CrMnRuAs (F-43m) by PBEsol (remark: doubtful) -> energy of formation -0.09 eV/atom
In2Al3P2As3 (C2) by vdW-DF -> hole mass (harmonic mean over directions) 0.246 m_e